Computed values

We ran MS-B86bl on AlCu<sub>4</sub>Zr (F-43m, #216) and found that its D(E) averaged from about 0.2 eV below to about 0.2 eV above E<sub>F</sub> is 0.572 states/eV per atom. When SiSn (P-6m2) (+1% biaxial strain in the (0001) plane) is calculated with PBEsol, the energy relative to the unstrained structure is 2.408 meV/atom and the mean in-plane stress σ<sub>∥</sub> (positive = tensile) is 1.386 GPa.